DFT results

| Compound | Symmetry | System | Theory | Density of electronic states g(E) within roughly 0.4 eV on either side of the Fermi level [states/eV per atom] |
|---|---|---|---|---|
| hexagonal TiB2 | - | Pb-on-Ti substitution, 25% Pb | DFT-r2SCAN | 0.264 |
| Ta13Cr3 | Amm2 | neutral Cr vacancy (14-fold site), 32-atom cell | r2SCAN+SOC | 1.134 |